* gas-phase reaction PBr2 → PBr + Br: a collision-limit estimate on ωB97M-V//PBE0-D3(BJ) (remark: not checked against measurements) log10 of an upper bound on the high-pressure rate constant in s⁻¹ (200 °C) -12.8, log10 of an upper bound on the high-pressure rate constant in s⁻¹ (300 °C) -7.9, log10 of an upper bound on the high-pressure rate constant in s⁻¹ (400 °C) -4.4
* am-InGaZnO4, O atom (neighbours Zn at 1.87 Å (which has 4 O), In at 2.08 Å (5 O), In at 2.16 Å (6 O), Zn at 2.32 Å (4 O); 2.36 Å from the defect) at an O vacancy holding two H (charge +1; as two H on metals; the missing O was bonded to 2 In, 1 Ga and 1 Zn; nearest metals Ga at 2.1 Å, In at 2.2 Å, Zn at 2.3 Å, In at 2.5 Å and Zn at 3.2 Å): HSE06 on r²SCAN geometries (remark: a learned potential made the glass; the structure isn't a minimum in HSE06; this form is never the stable one in HSE06) net s spin on the atom (in its PAW sphere) 0.007 electrons, net p spin on the atom (in its PAW sphere) 0.179 electrons
* Ru adatom on Cu(100), unreacted adsorbed state: RPBE (remark: the same calculation in r2SCAN+rVV10 missed its lab check) binding energy against the free atom (positive if bound) 3.18 eV
* Li4RhH4 (space group I4/m), r2SCAN lattice parameters and atomic positions: PBEsol product ρλ of resistivity and mean free path (constant mean free path, along a) 23.2 ×10⁻¹⁶ Ω m², product ρλ of resistivity and mean free path (constant mean free path, along c) 15.2 ×10⁻¹⁶ Ω m², product ρλ of resistivity and mean free path (constant mean free path, from the conductivity's mean over directions) 19.7 ×10⁻¹⁶ Ω m²
* the gas-phase reaction Mo(CO)5(OH2) → Mo(CO)4(OH2) + CO: PBE0-D3(BJ) Mo-C distance to the leaving ligand in the reactant 2.048 Å, total Wiberg-Mayer bond order to the leaving ligand 0.81, relaxed force constant of the bond that breaks 192 N/m, Bader charge on the leaving ligand in the reactant -0.24 e, electronic dissociation energy to unrelaxed fragments 182 kJ/mol
* rutile TiO2 supercell (8 formula units) with 1 Ge substituting for Ti, stress-free, space group C2/m, the ideal rutile cell's axes a ≤ b, single domain at 0 K and fixed strain: PBEsol (remark: the same calculation in r2SCAN+rVV10 missed its lab check; undoped rutile TiO2 comes out much too soft) lowest principal static permittivity 97.4, middle principal static permittivity 184, highest principal static permittivity 203
* gas-phase dissociative ionization e⁻ + GeH2(NHMe2) → GeH2⁺ (as loosely held pieces) + HNMe2 + 2 e⁻: CCSD(T)//ωB97X-D3(BJ) (remark: not checked against measurements) thermochemical threshold energy at 0 K 10.11 eV
* clean (100)-oriented TiN surface, reaction AcOH → OAc* + H* (by O-H scission, with the H going to the surface's N; AcOH = acetic acid), surface cell area 1.16 nm²: r²SCAN+rVV10 (remark: this method missed its lab check on barriers; its electronic state is in doubt; the saddle may be that of another motion) activation barrier (from the adsorbed state) 0.02 eV, transition-state energy (relative to the separated reactants) -1.19 eV, largest barrier from a minimum on the path itself 0.58 eV
* formation of [Pd(C6H4N3)(H2O)3]⁺ from [Pd(H2O)4]²⁺ and C6H4N3⁻ with release of H2O in aqueous solution, ligand, in any protonation state: benzotriazole: ωB97M-V/SMD//B3LYP-D4 with no outer waters (remark: this method missed its lab check; the method's mean absolute error on like measurements is 8.1 log units) log10 of the binding constant at 25 °C 20.3, standard Gibbs energy of reaction at 25 °C -115.9 kJ/mol
* the aqueous cleavage of the Si-B bond of SiH2(OH)-BH3⁻ (a cluster model of boron-doped silicon) by HF2⁻, 3 further explicit waters, etchant at 1 mol/L, direct path with no adduct: r²SCAN-D4/SMD//B3LYP-D4 (remark: this method missed its lab check; the change with temperature is unreliable; continuum solvation is poor at so high a charge) log10 of the Eyring rate per bond in s⁻¹ (80 °C, 1 mol/L of etchant) -2.7
* Ta–ring bond cleavage on Al-terminated Al3Ta(110) (Ta(cyclo[CCHCHCHCH])* → Ta* + cyclo[CCHCHCHCH]*): r²SCAN+rVV10//rev-vdW-DF2 (remark: this method puts whole depositions too far uphill) reaction energy (each species adsorbed separately) 2.48 eV
* wurtzite GaN with Sc on 25% of the cation sites, with the dopants filling whole columns along c, stress-free, Ga36Sc12N48 cell: r²SCAN+rVV10 mean Bader charge of Ga 1.65 e, mean Bader charge of Sc 1.90 e, mean Bader charge of N -1.71 e
* isolated neutral Mn–Cs diatomic system, lowest-energy spin-unrestricted solution found: scalar-relativistic Hartree-Fock (remark: unlike r2SCAN's) net number of unpaired spins (1.4 Å apart) 4, net number of unpaired spins (1.5 Å apart) 4, net number of unpaired spins (1.6 Å apart) 4, net number of unpaired spins (1.8 Å apart) 4, net number of unpaired spins (2.2 Å apart) 8, net number of unpaired spins (2.4 Å apart) 8
* unsupported (100) nanosheet comprising 8 cationic layers of t-ZrO2 (P42/nmc), indexing cell 3.6 Å × 3.6 Å × 5.2 Å, HCl uptake of 1 per 37 Å² per side: r²SCAN on r²SCAN+rVV10 geometries (remark: not checked against measurements) surface energy (mean of both faces, relative to the crystal and free HCl at 0 K) 0.54 J/m², energy relative to the bulk monoclinic (P21/c) phase and free HCl at 0 K 237.5 meV per cation, energy of the crystal that it was cut from relative to the bulk monoclinic (P21/c) phase 79.8 meV per cation
* the gas-phase dissociation SiF2(NH2)2 → SiF(NH2)2 + F: CCSD(T)//ωB97X-D3(BJ) (remark: not checked against measurements) bond dissociation energy at 0 K 7.12 eV
* gas-phase EI fragmentation pathway WHF + e⁻ → WH + F⁺ + 2e⁻: PBE0-D3(BJ)//ωB97X-D3(BJ) (remark: not checked against measurements) thermochemical threshold energy at 0 K 22.92 eV